crystal	system	method	monoclinic angle β [°]	cell volume per cation [Å3]
Hf0.5Zr0.5O2 with the monoclinic P21/c structure and dual cation substitution by Y (12.5%) and W (6.25%)	zero stress, one Hf13Zr13Y4W2O64 special quasirandom structure (SQS)	r2SCAN+rVV10	99.0	35.02